First-principles data

## Pb2SSe [Amm2]
rev-vdW-DF2 results
hole conductivity effective mass (directional harmonic mean): 0.221 m0